Crystal, Case, Functional, Remark, Estimated final outward KE of escaped SiBr following a recoil of 16.16 eV [eV], Estimated final outward KE of escaped SiBr following a recoil of 17.07 eV [eV], Estimated final outward KE of escaped SiBr following a recoil of 21.25 eV [eV]
Si(111):H (1 H per top Si) after H → Br exchange at 7.8 sites/nm², "recoil ejection of SiBr from the surface, kick along the outward normal to the group SiBr as a whole, which has 3 Si-Si bonds to the surface and whose Si lies 2.23 Å below the highest atom, 1.15 nm² cell at 0 K", r2SCAN molecular dynamics, not checked against measurements, 6.07, 7.39, 13.03